First-principles data

Calculations on Ba1 Cu1 Se3 Y1 in Cmcm (under biaxial strain of -1% in the (001) plane) with PET-MAD-S 1.6 (machine-learned potential) yield an energy difference ΔE with respect to the unstrained lattice of 1.753 meV atom⁻¹ and an average in-plane normal stress (+ tensile, − compressive) of -1.111 GPa. Calculations on HfTiSe4 in P2/m with LDA yield an electronic DOS in a window of about ±0.2 eV centered on the Fermi energy of 0.231 states/eV per atom.